When the band of the skeletal bend at CH bonded to two C (mixed with the skeletal bend at CH bonded to Al and two C; the lower in wavenumber of 2 such; one mode per cell) at the reacting site after the step RuCp2 → Ru(C5H5)* + C5H5* on bare Al(111) surface (A_cell = 1.1 nm²) is calculated with rev-vdW-DF2 (remark: such values missed their lab check in r2SCAN+rVV10; the product may have lower forms), the harmonic frequency ω is 573 cm^-1.

We ran DFT-PBEsol on the band of the skeletal bend at CH bonded to two C and Hf (mixed with the bend of CH bonded to two C and Hf; skeletal bend at Hf bonded to five C, two N and two Si; the higher in wavenumber of 2 such; one mode per cell) at the reacting site after the step HfCp(NMe2)3 → Hf(C5H5)(NMe2)2* + NMe2* on bare p(2x2) Si(100) slab with buckled Si–Si dimers (A_cell = 1.2 nm²) (remark: not checked against measurements; the product may have lower forms) and found that its out-of-plane IR intensity per cell is 0.3 km/mol.

When F out-diffusion at the Si-terminated C54-TiSi2(111) surface (axes a < b < c, 1.5 F atoms/nm², from its most stable site 2.15 to 4.3 Å deep to that up to 2.15 Å deep) is calculated with BEEF-vdW on rescaled rev-vdW-DF2 geometries (remark: not checked against measurements; the clean surface is partly reconstructed; a host atom moved far off its site; a lower route may have been missed; not the effective barrier, as the route passes a lower minimum that would trap the atom), the energy of the saddle point relative to the starting site, without zero-point energy is 0.71 eV.

When the band of the Ge-O stretch of OH bonded to Ge (mixed with the motion of the slab's own bonds; the lower in wavenumber of 2 such; one mode per cell) at the reacting site after the step Ge-O-H* + Hf(NMe2)4 → Ge-O-Hf(NMe2)3* + HNMe2 (earlier: GeCl4 binds at O-H and loses Cl as HCl, then H2O replaces the grafted group's Cl with OH, releasing HCl (three times)) on α-cristobalite SiO2(101) with a single-silanol density of 4.9 nm⁻² (A_cell = 1.6 nm²) is calculated with r2SCAN+rVV10 (remark: not checked against measurements; the product may have lower forms; less sure, as it couples to atoms that were held), the out-of-plane IR intensity per cell is 1.1 km/mol.

We ran rev-vdW-DF2 on substitutional H replacing one N atom in the outermost plane of the N-terminated ε-TaN(10-11) surface (H at the side of the vacancy, vacancy formation included) (remark: this method missed its lab check on pure metals) and found that its substitution energy (H taken from gaseous ½ H2, N returned to gaseous NH3 minus 3/2 H2) is 1.50 eV and its solute segregation energy (zero at the corresponding site 4.8 Å deep, negative where this site is more stable) is -1.50 eV.

We ran rev-vdW-DF2 on r2SCAN+rVV10 geometries on the reaction Si-C + HBr → Si-Br + H-C of one molecule with one Si-C bond in hydrogenated a-SiC containing 42 atom % H (Si40C44H60 supercell) (single 1.9 Å bond chosen for low E_TS, 4 C around the attacked Si and 4 Si around the leaving C, whose other bonds make 84°, 104° and 136° with this one) (remark: barely checked against measurements; the glass is a bond-switching model; probably about 0.2 eV too low, to judge by coupled cluster on molecules; the highest of 2 saddles) and found that its E(TS) − E(free molecule) − E(empty glass) is 0.48 eV.

When the step CH3CH2I* → C2H5* + I* on TMM-precovered Ru(0001) (2.9 TMM/nm²) (1.02 nm² cell, tmm: trimethylenemethane) is calculated with harmonic transition-state theory on RPBE//rev-vdW-DF2 (remark: the reactant is unbound in this method, so this means little), the log10 of the rate constant of the forward reaction in s⁻¹ at 200 °C is -13.4, the log10 of the rate constant of the forward reaction in s⁻¹ at 300 °C is -9.0 and the log10 of the rate constant of the forward reaction in s⁻¹ at 400 °C is -5.9.

We ran rev-vdW-DF2 on the reaction RuCl2(CO)3* → RuCl2(CO)2* + CO* on Ru/Si-terminated CsCl-type RuSi(110) precovered with 5.1 Cl per nm² (lateral cell area: 0.97 nm²) (remark: the saddle has no imaginary mode on a rigid slab; the layer rearranges into a higher form than its reference, and a lower one may exist) and found that its r(Ru···C) of the scissile bond in the transition structure is 3.01 Å, its net Bader charge of the adsorbate at the transition state is -0.59 e and its ZPE(TS) − ZPE(reactant state) is 0.00 eV.

When Ni on Ga's site in wurtzite GaN [P63mc] (charge -1, 2 unpaired electrons, no free-carrier scattering, averaged over directions) is calculated with PBEsol (partly with r2SCAN force constants) + T-matrix and Boltzmann transport (remark: the same calculation in r2SCAN missed its lab check on dopants that give free carriers; the defect's scattering is probably a little low; leaves out scattering by the defect's spin or reorientation; from a small supercell, whose images affect the defect strongly; sensitive to a small gap between the defect's levels), the lattice thermal conductivity (LTC) with 1 × 10^17 defects/cm^3 at T = 300 K is 224 W/(m·K), the lattice thermal conductivity (LTC) with 1 × 10^18 defects/cm^3 at T = 300 K is 221 W/(m·K), the lattice thermal conductivity at 300 K for a defect concentration of 1 × 10¹⁹ cm⁻³ is 194 W/(m·K), the phonon thermal conductivity at 300 K and a defect density of 1 × 10²⁰ cm⁻³ is 108 W/(m·K) and the lattice thermal conductivity κ_L (300 K, 1e21 defects/cm³) is 35.3 W/(m·K).

When gallium-doped ZnSe (F-43m) with a dopant concentration of 3.4×10²⁰ atoms/cm³ (1.56% of the zinc replaced) (periodic dopants in charge state q = 0, undoped lattice parameters from r2SCAN, w/o SOC) is calculated with LAK on r2SCAN geometries (remark: not checked against measurements; its carriers are neither clearly free nor bound), the magnetic moment per dopant atom is 0.78 μ_B, the local spin moment m_Ga is 0.22 μ_B and the spin magnetic moment on the atoms coordinating Ga is 0.22 μ_B.

We ran ωB97M-V/SMD//B3LYP-D4 on the aqueous cleavage of the Si-O bond of Si-OH at a bridgehead of the cage Si(OSiH2O)3SiH (a cluster model of SiO2) by water (3 further explicit waters, in pure water, associative path) (remark: this method missed its lab check) and found that its gas-phase electronic contribution to ΔG‡ at 25 °C is 27.3 kJ/mol, its solvation part of ΔG_act (continuum model, T = 25 °C) is -11.9 kJ/mol, its zero-point correction to the Gibbs free energy barrier at 25 °C is 14.7 kJ/mol, its thermal enthalpy component of the free energy barrier at 25 °C is -5.7 kJ/mol and its contribution of the entropy of activation to ΔG‡ at 25 °C (−TΔS‡) is 61.5 kJ/mol.

We ran PBEsol ΔSCF on r2SCAN+rVV10 geometries on a surface As atom (bonded to H and 3 In; 0.3 Å below the adsorbate-free surface's top heavy atom) beside the adsorbed product of the step N2H4 → NHNH2* + H* (N2H4 dissociates at a bond to H) on clean (110)-oriented InAs surface (areal coverage of 0.64 per square nanometer) (remark: its lab check passed, but had no case like this; the product may have lower forms) and found that its As 3d5/2 core-level shift with respect to the substrate line is 0.56 eV.

We ran PBEsol on HSE06 geometries on a Si vacancy (charge -1; spin moment 1 μB; 3.5 Å into the Si0.5Ge0.5 from the interface; nearest its centre are Si at 2.0 Å, Ge at 2.0 Å and Ge at 2.1 Å) in a stack of fully strained Si0.5Ge0.5 epilayer on (001)-oriented silicon (remark: atoms' shifts narrowly missed their lab check; one small model of the interface) and found that its defect-induced initial-state Ge 2p CLS of a single atom at 3.7 Å from the centre of the defect is -0.19 eV, its defect-induced initial-state Si 2p CLS of a single atom at 3.7 Å from the centre of the defect is -0.14 eV, its initial-state ΔBE(Ge 2p) due to the defect (single atom, lower ΔBE of 2 site types 3.8 Å from defect center) is -0.31 eV, its initial-state Ge 2p core-level shift (CLS) in binding energy due to the defect for a single atom at 3.8 Å from its centre (higher in value of 2 inequivalent sites there) is -0.22 eV, its defect-induced Si 2p BE shift without final-state effects (mean of 2 atoms 3.9 Å from the defect center, lower signed value of the 2 site types there) is -0.34 eV and its defect-induced Si 2p core-level binding energy shift (initial-state approximation, mean of 2 atoms at 3.9 Å from the defect centre, higher-valued of 2 groups there) is -0.28 eV.

When a Ga atom (bonded to 6 O at 1.90 to 2.29 Å) in amorphous indium gallium zinc oxide with an atomic ratio of In:Ga:Zn = 1:2:1 (sample 8, generated by quenching, no defect introduced) is calculated with DFT-r2SCAN (remark: such values missed their lab check; a learned potential made the glass), the nuclear quadrupole coupling constant C_Q of ⁷¹Ga is 21.9 MHz and the quadrupole asymmetry parameter η is 0.48.

We ran DD-PBE0 on HSE06 geometries on F on O's site next to La on Hf's site in HfO2 [Pca21] (charge -1, spin 1/2, on the O site with 3 Hf at a mean 2.10 Å, about C1 symmetry, nucleus: Hf with 6 O at 2.07 to 2.40 Å and 1 F at 2.15 Å, with the most spin) (remark: hardly checked against measurements for such a metal; this charge is never the stable one; the electron may be partly the host's own; the orbital term is left out, and may be large; the isotropic part lacks core polarization) and found that its isotropic hyperfine coupling constant of ¹⁷⁷Hf is 8.76 MHz and its dipolar ¹⁷⁷Hf hyperfine coupling constant T (A∥ = a_iso + 2T) is 7.77 MHz.

When tetragonal P42/nmc Hf0.25Zr0.75O2 with Sc substituting 12.5% of the cation sites and charge-compensating vacancies on 3.12% of the O sites (no applied stress, one SQS realization with cell contents Zr21Hf7Sc4O62) is calculated with DFT (LDA) (remark: the same calculation in r2SCAN+rVV10 missed its lab check), the total energy relative to the ferroelectric orthorhombic phase (Pca21) is -20.1 meV per formula unit.

We ran rev-vdW-DF2 on an ordered monolayer of the amine C4H11N (R-NH2 → RNH2*, R = butyl) on bare hexagonal La2O3(0001) (3.74 molecules per nm², 2 per cell) and found that its total number of gauche linkages in the tails is 0 per cell, its mean number of adsorbate–substrate bonds is 1 per molecule and its average N(molecule)–La(surface) bond distance is 2.75 Å.

We ran rev-vdW-DF2 on the reaction MoH(Cp)* → MoH* + (Cp)* on Si-terminated Mo5Si3(110) (remark: the saddle has no imaginary mode on a rigid slab) and found that its r(Mo···C) of the scissile bond in the transition structure is 3.66 Å, its net Bader charge of the adsorbate at the transition state is -0.55 e and its ZPE(TS) − ZPE(reactant state) is -0.08 eV.

When Ga_i point defect near the interface of a-Al2O3 on a-InGaZn4O7 (interface 1, 0.2 Å into a-Al2O3, charge +3: bonded to 4 O, charge +1: bonded to 3 O + 2 Zn) is calculated with HISS (remark: one site in one model; one charge is only metastable; includes a wider rearrangement of the stack; the defect moves or rebonds away from this site; not converged with the cell's size; its depth differs with its charge; the same calculation in HSE06 missed its lab check), the defect level (+3/+2) above E_V of a-InGaZn4O7 is 3.67 eV.

When substitutional Mo on Si sites at the (101) twin boundary of MnP-type NiSi (optimal segregation site, A = 1.01 nm² per solute atom) is calculated with DFT-r2SCAN, the shortest Mo-Ni distance from the solute is 2.39 Å, the shortest Mo-Si distance from the solute is 2.74 Å, the QTAIM charge of the Mo solute is 0.81 e, the Hirshfeld magnetic moment of the Mo solute is 0.00 μ_B and the V_Vor(Mo solute) is 14.7 Å3.

When Ca-doped zinc-blende ZnO (41.7% of cations replaced) (no applied stress, one SQS realization with cell contents Zn28Ca20O48) is calculated with DFT-r2SCAN (remark: not checked against measurements), the a-axis length is 4.801 Å.

When an O atom (bonded to 4 In; 2.78 Å from the defect) at an O vacancy with one H 2.6 Å away (charge -1; as H on metal; the missing O was bonded to 4 In; the metals nearest to the vacant site are In at 1.8 Å, In at 2.1 Å, In at 2.3 Å, In at 3.0 Å and In at 3.9 Å) in a-In2O3 is calculated with LAK on r2SCAN geometries (remark: such values missed their lab check; a learned potential made the glass; it may ionize in a larger cell; metals trap two of the electrons, and in HSE06 such forms are almost never as stable as charge +1), the ¹⁷O quadrupole coupling constant (C_Q) is 2.97 MHz.

When a substitutional silver impurity at the beryllium site in wurtzite beryllium oxide [P63mc] (growth conditions chosen to minimise the dopant's formation energy, chemical potentials of 0 eV (Ag) and -4.85 eV (Be) referenced to the elements) is calculated with r2SCAN with HSE06 band edges (remark: not converged with the cell's size; not checked against measurements), the defect formation energy of the +2 charge state for E_F at the valence band edge is 2.10 eV, the defect formation energy of the +1 charge state for E_F at the valence band edge is 2.83 eV, the defect formation energy of the 0 charge state for E_F at the valence band edge is 4.81 eV, the defect formation energy of the -1 charge state for E_F at the valence band edge is 7.96 eV, the defect formation energy of the -2 charge state for E_F at the valence band edge is 17.22 eV and the formation energy (E_F = E_g/2) is 3.18 eV.

We ran RPBE//rev-vdW-DF2 on SiH2I2* scission to SiH2I* + I* over Ni-terminated δ-phase Ni2Si (100) (lattice axes b < a < c) carrying 2.9 preadsorbed CH2CHCH2 per nm² (lateral cell area: 1.05 nm²) (remark: the barrier may be too high, as the path starts above the reactants' lowest state; the saddle has no imaginary mode on a rigid slab; the layer rearranges into a higher form than its reference, and a lower one may exist; the barrier may be too low, as DFT didn't follow the whole path) and found that its transition-state level on the energy profile, with the gas-phase reactant as zero is 1.23 eV and its difference in gas-referenced transition-state energy between the covered and clean surfaces (covered − clean) is 2.31 eV.

When a titanium-site vacancy in antiferrodistortive strontium titanate (total magnetic moment 1 μB for q = -3 and 0 μB for q = -4) is calculated with DFT-HSE06 (remark: one charge is never the lowest (negative U); depends on the cell's size; may include a distortion of the host itself; from an extrapolated curve; such barriers missed their lab check, and real ones can be far lower), the Marcus activation energy for electron capture by the defect in charge state -3 is 0.21 eV, the classical thermal barrier for hole capture from the 1D configuration-coordinate model, starting charge state -4 is 0.16 eV and the non-radiative hole-capture barrier by Marcus theory, starting from charge state -4 is 0.18 eV.

We ran harmonic transition-state theory on optB88-vdW//rev-vdW-DF2 on the reaction MoH2Cp2* → MoH2(cyclo[CCHCHCHCH])(Cp)* + H* on Mo(321) precovered with 10.8 O per nm² (lateral cell area: 1.67 nm²) (remark: the same calculation in rev-vdW-DF2 missed its lab check on clean surfaces' barriers; an adsorbate's ring lies on the surface, and has nearly left its metal; an adsorbed state may be short-lived; it may split as it lands; the barrier may be too low, as DFT didn't follow the whole path; the path may rise further; only an estimate, as no saddle converged; may be too fast, as any rise to the separated fragments isn't counted) and found that its log10 of the rate constant of the forward reaction in s⁻¹ at 200 °C is 9.2, its log10 of the rate constant of the forward reaction in s⁻¹ at 300 °C is 9.8 and its log10 of the rate constant of the forward reaction in s⁻¹ at 400 °C is 10.2.

When calcium interfacial diffusion at the coincidence-lattice interface of Rh(111) against Al-terminated Al2O3(0001) in its α phase (surface cell ratio 3:1, misorientation 30°, ε1 = -2.2% and ε2 = -2.2% in Al2O3) is calculated with DFT-r2SCAN (remark: this method missed its lab check; an idealized interface; the cell's two interfaces act on each other across the thin layer), the E_segr vs the solute in its ground-state site in bulk Rh (<0 = bound) is -2.16 eV.

We ran ωB97M-V/C-PCM//B3LYP-D4 on the aqueous oxidation of the Si-Si bond of SiH2-SiH2 in the ring SiH2(SiH2)4 (a cluster model of amorphous silicon) by H2O2 (3 additional explicit water molecules, 1 M etchant, stepwise oxidation) (remark: this method missed its lab check) and found that its Gibbs energy of activation at 25 °C taken as the largest increase from the reactants or any preceding minimum is 139.7 kJ/mol and its lg(k/s⁻¹) per bond from Eyring theory at 25 °C and c(etchant) = 1 mol/L is -11.7.

We ran ωB97M-V//ωB97X-D3(BJ) on the dissociative (e,2e) ionization of gas-phase Co(CF3)(CO)4 to CO⁺ and neutral Co(CF3)(CO)3 (remark: not checked against measurements; a ground state's spin is unsure) and found that its thermochemical threshold at 0 K is 15.41 eV.

We ran r2SCAN+rVV10 on (Sc, P)-codoped t-HfO2 (P42/nmc) with dopants on 6.25% and 6.25% of cation sites, respectively (no applied stress, one SQS realization with cell contents Hf28Sc2P2O64) (remark: this method missed its lab check; the tetragonal cell is distorted, and is tetragonal only on average; the cell is held, and may deform if free; linear only in small fields) and found that its direction-averaged clamped-strain static permittivity is 39.1, its minimum principal value of the static relative permittivity tensor at fixed strain is 25.7, its intermediate principal low-frequency dielectric constant at constant strain, ionic plus electronic is 32.5 and its highest principal component of the static clamped-strain permittivity is 59.2.

When an O atom (bonded to 3 Ga; 3.15 Å from the defect) at an O vacancy holding one H (charge +1; as H on metal; the missing O was bonded to 3 Ga; nearest metals Ga at 1.9 Å, Ga at 2.2 Å, Ga at 2.6 Å, Ga at 2.7 Å and Ga at 2.9 Å) in amorphous Ga2O3 is calculated with HSE06 on r2SCAN geometries (remark: such values missed their lab check; a learned potential made the glass), the ¹⁷O quadrupole coupling constant (C_Q) is 5.38 MHz.

We ran DFT-PBEsol on Hf0.5Zr0.5O2 with the monoclinic P21/c structure and dual cation substitution by Sc (9.38%) and V (9.38%) (no applied stress, one SQS realization with cell contents Hf13Zr13Sc3V3O64) (remark: not checked against measurements) and found that its min(a_pc, b_pc, c_pc) is 5.080 Å, its length of the middle pseudocubic axis is 5.135 Å and its largest pseudocubic lattice parameter is 5.304 Å.